Compound & Case & Functional & Remark & Result \\
\hline
amorphous-phase Si$_2$N$_2$O & reaction Si-N + CH3OH → Si-OCH3 + H-N of one molecule with one Si-N bond, one site chosen for a low TS energy: bond length 1.73 Å, Si under attack bound to 1 O and 3 N, departing N bound to 3 Si at 93° and 156° from the bond & PBE0-D3(BJ) on r2SCAN+rVV10 geometries & barely checked against measurements; a learned potential made the glass; probably about 0.2 eV too low, to judge by coupled cluster on molecules; the attacked bond doesn't fully break; a higher saddle may lie on the way & transition state energy E$_{TS}$ (referenced to the free gas and pristine glass) 0.82 eV \\
bilayer of α-In2Se3-type Al2Te3 (fourfold side down) in AbBcA BcCaB stacking & stacking listed bottom to top, anions in uppercase & rev-vdW-DF2 & not checked against measurements; rough, as the gap is nearly or fully closed & electrostatic potential of the top vacuum region relative to the bottom one -2092.7 mV; rigid-layer shear mode frequency 13.0 cm^-1; interlayer breathing mode frequency in the rigid-layer approximation 20.9 cm^-1 \\
clean (110) surface of molybdenum & band of the rock of CH3 bonded to C (mixed with the torsion of CH3 bonded to C; skeletal bend at CH bonded to two C and N; the 8th highest in wavenumber of 8 such; one mode per cell) at the reacting site after the step SiH3(NiPr2) → SiH3* + NiPr2*, in-plane cell area of 1.1 nm² & r2SCAN+rVV10 & such values missed their lab check in r2SCAN+rVV10; the product may have lower forms & harm. freq. 360 cm^-1; harmonic freq. (deuterated, H → D) 302 cm^-1 \\
AlN (aluminum nitride) & Li$_{Al}$-v$_{N}$ associate, charge +2, spin 1/2, about Cs symmetry, nucleus: Al with 4 N at 1.87 to 1.88 Å, 1.88 Å from the atom with the most spin & HSE06 & the isotropic part lacks core polarization & smallest-magnitude principal value of the ²⁷Al hyperfine tensor -25.8 MHz; intermediate-magnitude principal value of the ²⁷Al hyperfine tensor -29.3 MHz; largest-magnitude principal value of the ²⁷Al hyperfine tensor -30.3 MHz \\
sapphire (alumina) & Mg$_{Al}$-Y$_{Al}$ associate, charge +2, spin 3/2, about C1 symmetry, nucleus: Al with 6 O at 1.83 to 2.00 Å, 1.89 Å from the atom with the most spin & HSE06 & the isotropic part lacks core polarization & ²⁷Al isotropic hyperfine coupling constant -8.66 MHz; b(²⁷Al) = (A$_∥$ − A$_{iso}$)/2 0.36 MHz \\
clean Si(111)-2×2 adatom model & reaction Si3H8(g) → Si2H5* + SiH3* (dissociative adsorption; Si2H5 goes to the Si adatom and SiH3 to the Si rest atom) at an adatom and the nearest rest atom (bare Si and bare Si), in-plane supercell area of 1.54 nm² & transition-state theory on r2SCAN+rVV10 & this method missed its lab check on barriers & log10 of the pseudo-first-order rate constant (s⁻¹) for reaction of a free site with the gas at 1 Torr and 400 °C 0.7; log10 of the pseudo-first-order rate constant (s⁻¹) for reaction of a free site with the gas at 1 Torr and 600 °C 0.8; log10 of the pseudo-first-order rate constant (s⁻¹) for reaction of a free site with the gas at 1 Torr and 800 °C 0.8; log10 of the pseudo-first-order rate constant (s⁻¹) for reaction of a free site with the gas at 1 Torr and 1000 °C 0.9; log10(k/s⁻¹) from the adsorbed state at 400 °C 8.7; log10(k/s⁻¹) from the adsorbed state at 600 °C 9.4 \\
V_O near the a-La$_2$O$_3$/a-HfO$_2$ interface & 0.5 angstroms inside the HfO$_2$ (amorphous) from interface 1 & r²SCAN & one site in one model; the glass itself may hold the carrier; a lower structure may be missing; the same calculation in HSE06 missed its lab check & thermodynamic charge-state transition energy (+2/+1) measured from the valence band top of amorphous La$_2$O$_3$ 2.86 eV \\
4H-silicon carbide & C$_{Si}$-Si$_{C}$ associate, 4H host, defect with charge +1 and Cs point-group symmetry & PBEsol at r2SCAN's lattice & - & ⟨d(C–C)⟩ over 3 C neighbors of the defect C (96-site cell, single k-point) 1.633 Å; d(Si–C) at the defect (96-atom host supercell, 1 k-point) 1.854 Å \\